Calculated properties

At the HSE06 hybrid DFT level, chromium at the barium position in tetragonal BaTiO₃ (remark: the perfect host is probably unstable at 0 K; a further charge may be stable; this method missed its lab check) shows a minimum stable charge state of 0.00 e.
At the DD-RSH-CAM level, magnesium at the hafnium position in ordered Hf₀.₅Zr₀.₅O₂ in P2₁ (alloy with an ordered atomic arrangement) shows a minimum stable charge state of -2 e.
At the HSE06 hybrid DFT level, tungsten at the boron position in h-BN (remark: a charge may not be stable) shows a minimum stable charge state of -2 e.
At the DD-RSH-CAM level, boron at the oxygen position in cubic Y₂O₃ in Ia-3 (remark: the carriers may be the host's own; a charge may not be stable; a further charge may be stable) shows a minimum stable charge state of -3 e.
At the DD-RSH-CAM level, germanium at the selenium position in gamma-InSe (substitutional site 3a, coordination number 3 with In ligands, mean bond length at the site 2.65 Å) (remark: a further charge may be stable; a charge may not be stable) shows a minimum stable charge state of -2 e.
At the r2SCAN with HSE06 band edges level, a substitutional nickel impurity in alpha-Ge (remark: a further charge may be stable; a charge may not be stable; this method missed its lab check) shows a minimum stable charge state of -2 e.
At the HSE06 hybrid DFT level, lanthanum at the carbon position in 4H-SiC (Wyckoff 2b site, 4-fold coordinated by Si, mean neighbour distance 1.88 Å) (remark: a further charge may be stable; not checked against measurements) shows a minimum stable charge state of -1 e.
According to HSE06 hybrid DFT, the chromium interstitial in B-Ta₂O₅ (remark: a lower state may be missing; a further charge may be stable; this method missed its lab check) has a minimum stable charge state of 0.00 e.